With transition-state theory on rev-vdW-DF2//r2SCAN+rVV10, we obtain for tetrakis(ethylmethylamido)hafnium adsorbed on a full inhibitor layer of butanal (bound by butanal → C4H7O* + ½ H2; 4.0 per nm²), less one molecule per cell, on bare tungsten(110) (surface cell area 1.48 nm², p = 10 Pa) (remark: not checked against measurements; with estimated vibrations) a log10 of the equilibrium fractional coverage by the intact molecule, ignoring reactions (250 °C) of -8.6.
Calculations on N_O in amorphous In-Ga-Zn-O (In:Ga:Zn = 2:1:1) (O site originally coordinated by two Ga (1.86, 1.88 Å), one Zn (2.10 Å) and one In (2.14 Å)) with hybrid DFT (HSE06) (remark: a learned potential made the glass; not checked against measurements, and a related check on crystals missed; one site in one model) yield a transition level above valence band (+1/-1) of 1.30 eV.
Calculations on Fe2P-type Pt2Ge (P-62m) (r2SCAN structure) with r2SCAN + Boltzmann transport with a constant mean free path (remark: not checked against measurements) yield a transverse orbital magnetoresistance Δρ/ρ (averaged over three axes, with field times mean free path at 100 T nm) of 1.6 %, a transverse orbital magnetoresistance Δρ/ρ (averaged over three axes, with field times mean free path at 1000 T nm) of 52 %, a longitudinal orbital magnetoresistance Δρ/ρ (averaged over three axes, with field times mean free path at 100 T nm) of 0.48 % and a longitudinal orbital magnetoresistance Δρ/ρ (averaged over three axes, with field times mean free path at 1000 T nm) of 12 %.
Calculations on substitutional cadmium (CdNb) in Nb (Im-3m, No. 229) with r2SCAN + defect scattering theory yield a residual resistivity in the dilute limit of 4.43 μΩ cm per at.%.
With r2SCAN+rVV10, we obtain for a gain peak (mostly the antisymmetric C-H stretch of CH3 bonded to C; the 3rd highest in wavenumber of 3 such) in the infrared difference spectrum (after less before, reacting groups only, field normal to the surface, 20 cm-1 line width) of the step AsH2C(CH3)3(g) → AsHC(CH3)3* + H* (at two bonded surface atoms (bare Al and bare As)) on clean AlAs(110) (1.4 nm² surface cell) (remark: not checked against measurements; the product may have lower forms) an infrared intensity gained (per cell, as that of one line of the same height) of 27 km/mol.
With DD-RSH-CAM, we obtain for Mg on Al's site in wurtzite AlN (P63mc) a distance from the Mg atom to its nearest neighbour, N (charge 0) of 1.98 Å, a displacement of the Mg atom from the lattice site (charge 0) of 0.15 Å, a distance from the Mg atom to its nearest neighbour, N (charge -1) of 2.02 Å and a displacement of the Mg atom from the lattice site (charge -1) of 0.01 Å.
Calculations on B_i in an m-ZrO2(010) stack between TiN(001) electrodes with 5.5 O/nm² in excess (interface 1, 1.2 Å from the electrode's surface plane, 9.2×10¹³ /cm²) with DFT (PBEsol) (remark: one site in one model; includes a wider rearrangement of the stack; not checked against measurements) yield a formation energy at the electrode's Fermi level (against α-rhombohedral B) of -1.77 eV.
With r2SCAN on HSE06 geometries, we obtain for C on La's site in hexagonal La2O3 (P-3m1) (charge +3, spin 1, about C1 symmetry, nucleus: La with 7 O at 2.29 to 2.71 Å, 6.38 Å from the atom with the most spin) (remark: a lower, rearranged state exists; not fully relaxed; the isotropic part lacks core polarization) an isotropic ¹³⁹La hyperfine coupling a of 8.76 MHz and an axial ¹³⁹La hyperfine coupling b (A∥ = a + 2b) of 19.0 MHz.